First-principles data

SmNiGa2 (space group Cmmm) / r²SCAN (remark: 4f moments left out) / magnetic moment 0.0 μB/atom
monoclinic ZrO2 (space group P21/c) / r2SCAN+U (on a learned potential's structures, which DFT didn't relax again where its forces were small, with any size correction from that potential's own relaxations) (remark: here with no correction for the supercell's size) / E_m(V_O) along the lowest-barrier path 0.75 eV
lithium copper sulfide LiCu₃S₃ (space group R3m) / r²SCAN / ρ 3.83 g/cc / energy above the convex hull of competing phases 82 meV per atom / cohesive energy per atom 3.62 eV atom⁻¹ / electronic DOS g(E_F) 0.66 per eV per atom
Tb-Pd-In compound Tb₂Pd₂In (space group P4/mbm) / r²SCAN / modulus of rigidity 35 GPa / elastic modulus 93 GPa
hafnium nitride Hf₄N₅ (space group C2/m), (101) slab / r²SCAN / E_vac − E_F 2.8 eV
lanthanum aluminum silicide La₂Al₃Si (space group P6/mmm) / r²SCAN / modulus of rigidity 56 GPa / elastic modulus 133 GPa
rubidium copper tantalum sulfide Rb₂CuTaS₄ (space group Fddd) / r²SCAN / modulus of rigidity 10 GPa / elastic modulus 26 GPa
silver bismuth tungsten oxide AgBiW₂O₈ (space group C2/m), (110) slab / r2SCAN+rVV10 / EA (semi-local DFT) 3.75 eV / ionisation energy I at the semilocal level 6.65 eV